Compound	System	Method	Remark	Energy of molecular adsorption, with negative values meaning bound [eV]
OH-terminated wurtzite ZnO(0001) with a bridging hydroxyl density of 5.6 nm⁻²	MoCl5 adsorbed on a full inhibitor layer of (dimethylamino)trimethylsilane (bound by SiMe3(NMe2) + H* → SiC3H9* + C2H7N; 2.8 per nm²), less one molecule per cell,, 1.44 nm² periodic slab model	HSE06-D3(BJ)//r2SCAN+rVV10	not checked against measurements; includes a rearrangement of the surface; the polar slab has an unscreened field	-4.41